Computed values

Mg3Y2Cu2 (Cmmm)
functional: PET-OMat-S (machine-learned potential)
shear modulus (Hill average): 15.72 GPa
Young's modulus (Hill average): 42.58 GPa
Poisson's ratio (Hill average): 0.354
longitudinal speed of sound in a polycrystal: 4.177 km/s
transverse speed of sound in a polycrystal: 1.985 km/s
elastic Debye temperature: 235.6 K

pyrochlore Zr2Lu2O7
functional: r²SCAN
electron effective mass: 0.60 electron masses

strontium niobium titanium oxide (Sr3NbTi2O9) (P-3m1, no. 164), N substitutional on O (next to 2 Ti), 1 of 27 replaced
functional: HSE06
density of states within about 0.4 eV of the Fermi level: 0.152 states/eV per atom

Ga4N3P, thin film exposing the (11-20) face, film thickness ~8 Å, plane indexed on the ordered lattice, Sb replacing the outermost P atoms
functional: GGA-PBEsol
mean distance to the nearest neighbour: 1.973 Å
height between the outermost atoms: 8.927 Å
distance from a replaced site to the nearest atom of the rest of the film: 2.528 Å

Sb4S3Te3 (P2/m, no. 10), atomically thin sheet, 3-layer
functional: HSE06+D3(BJ)
ionization energy: 5.03 eV

Al4GaP4As (I-4, no. 82), Sb substitutional on P, 1 of 16 replaced
functional: r2SCAN+D3(BJ)-ATM+SOC
remark: doubtful: it includes the strain energy of another functional's geometry
substitution energy: 1.31 eV

Cs2SeF2Cl4 (I4/mmm), neutral Cl interstitial, 36-atom cell, from the pure elements
functional: LDA
remark: doubtful: it includes the strain energy of another functional's geometry
formation energy: 0.11 eV

Ba5Cr5O14 (P-3m1)
functional: PBEsol+DMFT
remark: not the ground state
largest lasting moment of a d shell in the paramagnet: 2.706 μB
largest instantaneous moment of a d shell: 2.908 μB

beryllium cadmium telluride (BeCd3Te4) (I-42m, no. 121), Au substitutional on Cd (site 1 of 2), 1 of 15 replaced
functional: PBEsol+D3(BJ)
theoretical widest gap near the Fermi level: 0.862 eV
theoretical gap between filled and empty levels: 0.000 eV

zirconium indium nitride (Zr4In2N) (I4_1/amd, no. 141)
functional: HISS
density of states within about 0.4 eV of the Fermi level: 0.431 states/eV per atom

Sc-Fe-Pt compound ScFe2Pt9 (P4/mmm, no. 123), Co substitutional on Pt (site 4 of 4), 5.56% Co doping
functional: r²SCAN
remark: not the ground state
lattice constant a: 3.908 Å
lattice constant c: 11.73 Å
mean distance from the doped site to its 12 nearest neighbours: 2.745 Å
change in volume per atom: -0.927 %

Sc2BiSbTe6 (P1)
functional: DSH
theoretical widest gap near the Fermi level: 1.146 eV
theoretical gap between filled and empty levels: 1.146 eV

Zr-Ta-V compound ZrTaV4 (F-43m, no. 216), neutral vanadium-on-Ta antisite, 24 atoms/cell
functional: GGA-PBEsol
density of states within about 0.4 eV of the Fermi level: 1.576 states/eV per atom

Ni2B (Pnma), (001) surface, 9.3 Å film
functional: EV93
work function: 4.21 eV

Mg-Zr-Sc compound Mg6Zr3Sc5 (Amm2, no. 38)
functional: PET-MAD-S 1.6 (machine-learned potential)
remark: doubtful: the cell and its end members may not have kept one structure
energy of mixing from Mg3Zr4 and Mg3Sc4 in the I4/mmm structure: -2.747 meV/atom

magnesium nickel oxide (Mg2Ni3O8) (C2/m, no. 12), S substitutional on O (next to 1 Mg and 2 Ni), 1 of 16 replaced
functional: HSE06
remark: doubtful: it includes the strain energy of another functional's geometry
substitution energy: 0.68 eV